Relaxed structures from a DFT study of a single Co adatom on Al(111) with Ru in a quarter of its top layer

They can include metastable forms and reference structures, such as a clean host or a free molecule. Learned potentials proposed many of the starting structures, and made any amorphous part.

A clean slab (Al60Ru4), relaxed in r2SCAN+rVV10 with the first 32 atoms held:
64
Lattice="11.284 0 0 5.642 9.7722 0 0 0 22.4" pbc="T T F"
Al 1.411 0.814 2
Al 4.232 0.814 2
Al 7.053 0.814 2
Al 9.874 0.814 2
Al 2.821 3.257 2
Al 5.642 3.257 2
Al 8.463 3.257 2
Al 11.284 3.257 2
Al 4.232 5.701 2
Al 7.053 5.701 2
Al 9.874 5.701 2
Al 12.695 5.701 2
Al 5.642 8.144 2
Al 8.463 8.144 2
Al 11.284 8.144 2
Al 14.105 8.144 2
Al 2.821 1.629 4.303
Al 5.642 1.629 4.303
Al 8.463 1.629 4.303
Al 11.284 1.629 4.303
Al 4.232 4.072 4.303
Al 7.053 4.072 4.303
Al 9.874 4.072 4.303
Al 12.695 4.072 4.303
Al 5.642 6.515 4.303
Al 8.463 6.515 4.303
Al 11.284 6.515 4.303
Al 14.105 6.515 4.303
Al 7.053 8.958 4.303
Al 9.874 8.958 4.303
Al 12.695 8.958 4.303
Al 15.515 8.958 4.303
Al 4.231 2.443 6.498
Al 9.873 2.443 6.498
Al 7.053 7.329 6.498
Al 12.695 7.329 6.498
Al 0.002 0.001 6.593
Al 2.819 0.001 6.593
Al 5.644 0.001 6.593
Al 8.461 0.001 6.593
Al 1.411 2.441 6.593
Al 7.052 2.441 6.593
Al 2.823 4.887 6.593
Al 5.64 4.887 6.593
Al 8.465 4.887 6.593
Al 11.282 4.887 6.593
Al 4.232 7.327 6.593
Al 9.874 7.327 6.593
Ru 1.411 0.814 8.534
Ru 7.053 0.814 8.534
Ru 4.232 5.701 8.534
Ru 9.874 5.701 8.534
Al 4.232 0.832 8.85
Al 9.873 0.832 8.85
Al 2.836 3.249 8.85
Al 5.627 3.249 8.85
Al 8.478 3.249 8.85
Al 11.269 3.249 8.85
Al 7.053 5.718 8.85
Al 12.695 5.718 8.85
Al 5.657 8.135 8.85
Al 8.448 8.135 8.85
Al 11.299 8.135 8.85
Al 14.09 8.135 8.85

A clean slab (Al60Ru4), relaxed in PBEsol with the first 32 atoms held:
64
Lattice="11.3542 0 0 5.6771 9.833 0 0 0 22.5393" pbc="T T F"
Al 1.419 0.819 2.012
Al 4.258 0.819 2.012
Al 7.096 0.819 2.012
Al 9.935 0.819 2.012
Al 2.839 3.278 2.012
Al 5.677 3.278 2.012
Al 8.516 3.278 2.012
Al 11.354 3.278 2.012
Al 4.258 5.736 2.012
Al 7.096 5.736 2.012
Al 9.935 5.736 2.012
Al 12.774 5.736 2.012
Al 5.677 8.194 2.012
Al 8.516 8.194 2.012
Al 11.354 8.194 2.012
Al 14.193 8.194 2.012
Al 2.838 1.639 4.33
Al 5.677 1.639 4.33
Al 8.516 1.639 4.33
Al 11.354 1.639 4.33
Al 4.258 4.097 4.33
Al 7.096 4.097 4.33
Al 9.935 4.097 4.33
Al 12.774 4.097 4.33
Al 5.677 6.555 4.33
Al 8.516 6.555 4.33
Al 11.354 6.555 4.33
Al 14.193 6.555 4.33
Al 7.096 9.014 4.33
Al 9.935 9.014 4.33
Al 12.774 9.014 4.33
Al 15.612 9.014 4.33
Al 4.258 2.458 6.523
Al 9.935 2.458 6.523
Al 7.096 7.375 6.523
Al 12.774 7.375 6.523
Al 0.003 0.002 6.627
Al 2.836 0.002 6.627
Al 5.68 0.002 6.627
Al 8.513 0.002 6.627
Al 1.419 2.455 6.627
Al 7.096 2.455 6.627
Al 2.842 4.918 6.627
Al 5.674 4.918 6.627
Al 8.519 4.918 6.627
Al 11.351 4.918 6.627
Al 4.258 7.371 6.627
Al 9.935 7.371 6.627
Ru 1.419 0.819 8.559
Ru 7.096 0.819 8.559
Ru 4.258 5.736 8.559
Ru 9.935 5.736 8.559
Al 4.258 0.84 8.886
Al 9.935 0.84 8.886
Al 2.857 3.267 8.886
Al 5.659 3.267 8.886
Al 8.534 3.267 8.886
Al 11.336 3.267 8.886
Al 7.096 5.757 8.886
Al 12.774 5.757 8.886
Al 5.695 8.184 8.886
Al 8.498 8.184 8.886
Al 11.372 8.184 8.886
Al 14.175 8.184 8.886

A clean slab (Al60Ru4), relaxed in RPBE with the first 32 atoms held:
64
Lattice="11.4993 0 0 5.7497 9.9587 0 0 0 22.8274" pbc="T T F"
Al 1.437 0.83 2.038
Al 4.312 0.83 2.038
Al 7.187 0.83 2.038
Al 10.062 0.83 2.038
Al 2.875 3.32 2.038
Al 5.75 3.32 2.038
Al 8.625 3.32 2.038
Al 11.499 3.32 2.038
Al 4.312 5.809 2.038
Al 7.187 5.809 2.038
Al 10.062 5.809 2.038
Al 12.937 5.809 2.038
Al 5.75 8.299 2.038
Al 8.624 8.299 2.038
Al 11.499 8.299 2.038
Al 14.374 8.299 2.038
Al 2.875 1.66 4.385
Al 5.75 1.66 4.385
Al 8.625 1.66 4.385
Al 11.499 1.66 4.385
Al 4.312 4.149 4.385
Al 7.187 4.149 4.385
Al 10.062 4.149 4.385
Al 12.937 4.149 4.385
Al 5.75 6.639 4.385
Al 8.624 6.639 4.385
Al 11.499 6.639 4.385
Al 14.374 6.639 4.385
Al 7.187 9.129 4.385
Al 10.062 9.129 4.385
Al 12.937 9.129 4.385
Al 15.812 9.129 4.385
Al 4.312 2.49 6.6
Al 10.062 2.49 6.6
Al 7.187 7.469 6.6
Al 12.937 7.469 6.6
Al 0.003 0.002 6.707
Al 2.872 0.002 6.707
Al 5.753 0.002 6.707
Al 8.621 0.002 6.707
Al 1.437 2.486 6.707
Al 7.187 2.486 6.707
Al 2.878 4.981 6.707
Al 5.747 4.981 6.707
Al 8.628 4.981 6.707
Al 11.496 4.981 6.707
Al 4.312 7.465 6.707
Al 10.062 7.465 6.707
Ru 1.437 0.83 8.67
Ru 7.187 0.83 8.67
Ru 4.312 5.809 8.67
Ru 10.062 5.809 8.67
Al 4.312 0.852 8.993
Al 10.062 0.852 8.993
Al 2.894 3.308 8.993
Al 5.731 3.308 8.993
Al 8.644 3.308 8.993
Al 11.48 3.308 8.993
Al 7.187 5.831 8.993
Al 12.937 5.831 8.993
Al 5.769 8.288 8.993
Al 8.605 8.288 8.993
Al 11.519 8.288 8.993
Al 14.355 8.288 8.993
